First-principles data

Within PET-OMat-S (machine-learned potential), As3Cd3S2Sc3Se (Cm) is found to have an E_f of -0.79 eV per atom.

AgTe2Y (R3m) was studied in r2SCAN, where its E_f equals -0.87 eV per atom.

Ir2NiZr (P4/mmm) was studied in r2SCAN, where its E_f equals -0.66 eV per atom.

AuCuHf2 (P4/mmm) was studied in WC, where its cell volume per atom equals 17.8 Å3/atom.